Computed values

MoSiC₂ (No. 156), (112̄0) surface plane, 9.3 Å slab by MACE-MPA-0 (machine-learned potential) => surface energy σ 2.08 J m⁻²
Al₄As₃Sb (No. 160), (112̄0) surface plane, 8.3 Å slab by DFT (PBE) => surface energy σ 0.59 J m⁻²
MgSiN₂ (No. 156), (112̄0) surface plane, 4.7 Å slab by SevenNet-0 (machine-learned potential) => surface energy σ 1.20 J m⁻²
Sb₄SeTe₅ (No. 12), (010) surface plane, 4.2 Å slab by r2SCAN meta-GGA (remark: doubtful: it includes the strain energy of another functional's geometry) => surface energy σ 0.15 J m⁻²
Ga₅PAs₂Sb₂ (No. 44), (100) surface plane, 4.2 Å slab by BLYP (remark: doubtful: it includes the strain energy of another functional's geometry) => surface energy σ 0.27 J m⁻²
CoCuAl₂ (No. 31), (100) surface plane, 8.2 Å slab by EAM (force field) => surface energy σ 1.30 J m⁻²
TiAg (No. 129), (110) surface plane, 6.0 Å slab by SevenNet-l3i5 (machine-learned potential) => surface energy σ 1.22 J m⁻²
Mn (Fm-3m), (110) surface, 13.5 Å film by r2SCAN meta-GGA (remark: doubtful) => surface energy σ 3.30 J m⁻²
In₂O₃ (No. 12), (100) surface plane, 12.9 Å slab by DFT-LDA (remark: doubtful: it includes the strain energy of another functional's geometry) => surface energy σ 0.84 J m⁻²
MgPb (No. 51), (100) surface plane, 16.0 Å slab by r2SCAN meta-GGA (remark: doubtful: it includes the strain energy of another functional's geometry) => surface energy σ 0.35 J m⁻²
AlBAs₂ (No. 160), (112̄0) surface plane, 9.1 Å slab by PET-OMAD-S (machine-learned potential) => surface energy σ 0.61 J m⁻²
RbSO₂F (No. 11), (001) surface plane, 20.4 Å slab by PBE+D3(BJ) (remark: doubtful: it includes the strain energy of another functional's geometry) => surface energy σ 0.17 J m⁻²